We ran PET-OMAD-S+D3(BJ) (machine-learned potential) on triclinic ordered CuIn0.5Al0.5SSe (P1) and found that its energy of formation is -0.6 eV per atom.

We ran GGA-PBEsol on monoclinic VZrHf4N4 (Cm) and found that its energy of formation is -1.5 eV per atom.